Computed values

formula & symmetry & functional & remark & formation energy [eV per atom] & measured \\
\hline
CaAlBSnO6 & R3 & PBE+D3(BJ) & doubtful: it includes the strain energy of another functional's geometry & -2.39 & - \\
cristobalite-type germanium(IV) oxide & P41212 & DFT (PBE) & - & -1.42 & GeO2 (phase not stated): formation enthalpy -128.6 kcal/mol, or -1.859 eV/atom (298 K) \\
Au3Ag2Pt & P4mm & DFT (r2SCAN) & doubtful: it includes the strain energy of another functional's geometry & 0.02 & - \\
Ti4Ta2NbVSi8 & Cmmm & r2SCAN+SOC & doubtful: it includes the strain energy of another functional's geometry & -0.41 & - \\
Au4GaBa & P6/mmm & PET-OMAD-S (machine-learned potential) & - & -0.32 & - \\
LaSbTe & P4/nmm & DFT (PBEsol) & doubtful: it includes the strain energy of another functional's geometry & -1.28 & - \\
HfZrTi2Si8 & Cm & DFT (LDA) & doubtful: it includes the strain energy of another functional's geometry & -0.67 & - \\
Cs2TiBrI2Cl3 & Cm & DFT (LDA) & - & -1.84 & - \\
Ga2In2SbP3 & R3m & DFT (PBE) & - & -0.17 & - \\
GaAlIn2O6 & Cm & DFT (LDA) & - & -2.16 & - \\
AlScGaInO6 & R3 & DFT (PBE) & doubtful: it includes the strain energy of another functional's geometry & -2.39 & - \\
PtCuAl4 & R-3m & AM05 & doubtful: it includes the strain energy of another functional's geometry & -0.48 & - \\